DFT results

Calculations on a vacancy on C's site in 4H-SiC (P63mc) (4H polytype, hexagonal (h) C site, charge +2, no free-carrier scattering, 1e20 defects/cm³, 300 K, relaxation-time approximation) with HSE06 (partly with r2SCAN force constants) + T-matrix and Boltzmann transport (remark: the same calculation in r2SCAN missed its lab check on dopants that give free carriers; the defect's scattering is probably a little low; from a small supercell, whose images affect the defect strongly; a lower structure may have been missed; this charge state may not be the stable one) yield a frequency below which phonons carry 50% of the heat of 2.6 THz and a phonon MFP Λ at κ<sub>cum</sub>/κ<sub>L</sub> = 50% of 1700 nm.

Calculations on Mg on Ga's site in zinc-blende GaAs (F-43m) (charge -1, no free-carrier scattering, 1e20 defects/cm³, 300 K, relaxation-time approximation) with PBEsol (partly with r2SCAN force constants) + T-matrix and Boltzmann transport (remark: the same calculation in r2SCAN missed its lab check on dopants that give free carriers; the defect's scattering is probably a little low) yield a frequency below which phonons carry 50% of the heat of 1.4 THz and a phonon MFP Λ at κ<sub>cum</sub>/κ<sub>L</sub> = 50% of 200 nm.

With PBEsol (partly with r2SCAN force constants) + T-matrix and Boltzmann transport, we obtain for silicon-site indium (InSi) in zincblende Ge<sub>0.5</sub>Si<sub>0.5</sub> (ordered cell, defect charge -1, defect density 1e20 cm⁻³, relaxation time approximation at 300 K, scattering by free carriers not included) (remark: the same calculation in r2SCAN missed its lab check on dopants that give free carriers; the real, disordered material conducts heat much less well) a frequency below which phonons carry 50% of the heat of 1.3 THz and a phonon MFP Λ at κ<sub>cum</sub>/κ<sub>L</sub> = 50% of 510 nm.

Calculations on boron-site beryllium (BeB) in boron nitride (F-43m) (q = -1, defect density 1×10²⁰ cm⁻³, RTA at 300 K, without phonon-carrier scattering) with PBEsol (partly with r2SCAN force constants) + T-matrix and Boltzmann transport (remark: the same calculation in r2SCAN missed its lab check on dopants that give free carriers; the defect's scattering is probably a little low) yield a frequency below which phonons carry 50% of the heat of 9.6 THz and a phonon MFP Λ at κ<sub>cum</sub>/κ<sub>L</sub> = 50% of 320 nm.

With r2SCAN + T-matrix and Boltzmann transport, we obtain for boron-site germanium (GeB) in cubic boron arsenide (q = +1, defect density 1×10²⁰ cm⁻³, RTA at 300 K, without phonon-carrier scattering) (remark: this method missed its lab check on dopants that give free carriers) a frequency below which phonons carry 50% of the heat of 4.8 THz and a phonon MFP Λ at κ<sub>cum</sub>/κ<sub>L</sub> = 50% of 250 nm.

With r2SCAN + T-matrix and Boltzmann transport, we obtain for aluminum-site carbon (CAl) in α-aluminum oxide (R-3c) (charge state +1, off-center C, free-carrier scattering neglected, defect concentration 1×10²⁰ cm⁻³, 300 K, RTA) (remark: this method missed its lab check on dopants that give free carriers; the defect's scattering is probably a little low) a frequency below which phonons carry 50% of the heat of 3.9 THz and a phonon MFP Λ at κ<sub>cum</sub>/κ<sub>L</sub> = 50% of 69 nm.

Calculations on aluminum-site lanthanum (LaAl) in wurtzite aluminum nitride (P6<sub>3</sub>mc) (neutral defects, 1 × 10²⁰ cm⁻³, 300 K, RTA) with PBEsol (partly with r2SCAN force constants) + T-matrix and Boltzmann transport (remark: the same calculation in r2SCAN missed its lab check; from a small supercell, whose images affect the defect strongly) yield a frequency below which phonons carry 50% of the heat of 6.7 THz and a phonon MFP Λ at κ<sub>cum</sub>/κ<sub>L</sub> = 50% of 47 nm.

Calculations on oxygen-site hydrogen (HO) in bixbyite indium(III) oxide (q = +1, defect density 1×10²⁰ cm⁻³, RTA at 300 K, without phonon-carrier scattering) with PBEsol (partly with r2SCAN force constants) + T-matrix and Boltzmann transport (remark: the same calculation in r2SCAN missed its lab check on dopants that give free carriers; the defect's scattering is probably a little low; rough, as an atom is too loosely held to be harmonic) yield a frequency below which phonons carry 50% of the heat of 1.2 THz and a phonon MFP Λ at κ<sub>cum</sub>/κ<sub>L</sub> = 50% of 140 nm.

With PBEsol (partly with r2SCAN force constants) + T-matrix and Boltzmann transport, we obtain for Sn on In's site in zinc-blende InAs (F-43m) (charge +1, no free-carrier scattering, 1e20 defects/cm³, 300 K, relaxation-time approximation) (remark: the same calculation in r2SCAN missed its lab check on dopants that give free carriers; the defect's scattering is probably a little low; the host's gap nearly or wholly closes in this functional) a frequency below which phonons carry 50% of the heat of 1.0 THz and a phonon MFP Λ at κ<sub>cum</sub>/κ<sub>L</sub> = 50% of 340 nm.

With PBEsol (partly with r2SCAN force constants) + T-matrix and Boltzmann transport, we obtain for magnesium-site vanadium in rocksalt magnesia (charge q = 0, 2S = 3, n<sub>def</sub> = 1×10²⁰ cm⁻³, T = 300 K, BTE-RTA) (remark: the same calculation in r2SCAN missed its lab check; leaves out scattering by the defect's spin or reorientation) a frequency below which phonons carry 50% of the heat of 6.1 THz and a phonon MFP Λ at κ<sub>cum</sub>/κ<sub>L</sub> = 50% of 32 nm.

Calculations on silicon-site boron (BSi) in β-silicon nitride (P6<sub>3</sub>/m) (q = -1, defect density 1×10²⁰ cm⁻³, RTA at 300 K, without phonon-carrier scattering) with r2SCAN + T-matrix and Boltzmann transport (remark: this method missed its lab check on dopants that give free carriers; the defect's scattering is probably a little low; this method makes the pure crystal's conductivity far too high) yield a frequency below which phonons carry 50% of the heat of 4.5 THz and a phonon MFP Λ at κ<sub>cum</sub>/κ<sub>L</sub> = 50% of 310 nm.

Calculations on gallium-site scandium (ScGa) in indium gallium zinc oxide (R3m) (ordered crystal model, 1E20/cm3 uncharged defects, 300 K, relaxation-time approx.) with r2SCAN + T-matrix and Boltzmann transport (remark: this method missed its lab check; the real, disordered material conducts heat much less well) yield a frequency below which phonons carry 50% of the heat of 1.7 THz and a phonon MFP Λ at κ<sub>cum</sub>/κ<sub>L</sub> = 50% of 170 nm.

With r2SCAN + T-matrix and Boltzmann transport, we obtain for aluminum-site tin (SnAl) in zincblende aluminium phosphide (q = +1, defect density 1×10²⁰ cm⁻³, RTA at 300 K, without phonon-carrier scattering) (remark: this method missed its lab check on dopants that give free carriers; the defect's scattering is probably a little low) a frequency below which phonons carry 50% of the heat of 3.9 THz and a phonon MFP Λ at κ<sub>cum</sub>/κ<sub>L</sub> = 50% of 74 nm.

With r2SCAN + T-matrix and Boltzmann transport, we obtain for boron-site gallium (GaB) in zincblende boron phosphide (neutral defects, 1 × 10²⁰ cm⁻³, 300 K, RTA) (remark: this method missed its lab check) a frequency below which phonons carry 50% of the heat of 3.5 THz and a phonon MFP Λ at κ<sub>cum</sub>/κ<sub>L</sub> = 50% of 370 nm.

With HSE06 (partly with r2SCAN force constants) + T-matrix and Boltzmann transport, we obtain for interstitial Li in diamond-cubic Ge (Fd-3m) (charge +1, no free-carrier scattering, 1e20 defects/cm³, 300 K, relaxation-time approximation) (remark: the same calculation in r2SCAN missed its lab check on dopants that give free carriers) a frequency below which phonons carry 50% of the heat of 1.3 THz and a phonon MFP Λ at κ<sub>cum</sub>/κ<sub>L</sub> = 50% of 540 nm.

With r2SCAN + T-matrix and Boltzmann transport, we obtain for substitutional gadolinium (GdSi) in diamond cubic silicon (Fd-3m) (charge state +1, off-center Gd, free-carrier scattering neglected, defect concentration 1×10²⁰ cm⁻³, 300 K, RTA) (remark: this method missed its lab check on dopants that give free carriers) a frequency below which phonons carry 50% of the heat of 2.7 THz and a phonon MFP Λ at κ<sub>cum</sub>/κ<sub>L</sub> = 50% of 77 nm.

Calculations on substitutional chromium (CrC) in carbon (Fd-3m) (charge q = 0, 2S = 2, n<sub>def</sub> = 1×10²⁰ cm⁻³, T = 300 K, BTE-RTA) with HSE06 (partly with r2SCAN force constants) + T-matrix and Boltzmann transport (remark: the same calculation in r2SCAN missed its lab check; leaves out scattering by the defect's spin or reorientation; from a small supercell, whose images affect the defect strongly) yield a frequency below which phonons carry 50% of the heat of 5.5 THz and a phonon MFP Λ at κ<sub>cum</sub>/κ<sub>L</sub> = 50% of 650 nm.

Calculations on indium-site titanium (TiIn) in zincblende indium(III) phosphide (F-43m) (q = +1, defect density 1×10²⁰ cm⁻³, RTA at 300 K, without phonon-carrier scattering) with HSE06 (partly with r2SCAN force constants) + T-matrix and Boltzmann transport (remark: the same calculation in r2SCAN missed its lab check on dopants that give free carriers; the defect's scattering is probably a little low) yield a frequency below which phonons carry 50% of the heat of 1.2 THz and a phonon MFP Λ at κ<sub>cum</sub>/κ<sub>L</sub> = 50% of 460 nm.

With PBEsol (partly with r2SCAN force constants) + T-matrix and Boltzmann transport, we obtain for gallium-site molybdenum (MoGa) in zincblende gallium(III) phosphide (F-43m) (within the relaxation time approximation at 300 K, 1 × 10^20 defects per cm^3, each with charge +1 and 2 unpaired electrons, no scattering by free carriers) (remark: the same calculation in r2SCAN missed its lab check on dopants that give free carriers; the defect's scattering is probably a little low; leaves out scattering by the defect's spin or reorientation; from a small supercell, whose images affect the defect strongly) a frequency below which phonons carry 50% of the heat of 1.7 THz and a phonon MFP Λ at κ<sub>cum</sub>/κ<sub>L</sub> = 50% of 560 nm.

Calculations on aluminum-site carbon (CAl) in zincblende aluminum arsenide (F-43m) (q = +1, defect density 1×10²⁰ cm⁻³, RTA at 300 K, without phonon-carrier scattering) with r2SCAN + T-matrix and Boltzmann transport (remark: this method missed its lab check on dopants that give free carriers; the defect's scattering is probably a little low) yield a frequency below which phonons carry 50% of the heat of 1.8 THz and a phonon MFP Λ at κ<sub>cum</sub>/κ<sub>L</sub> = 50% of 450 nm.